{"formula": "hexagonal Lu", "sg": "#194", "xc": "B3LYP", "Lu spin magnetic moment m_s [μB]": 0.33}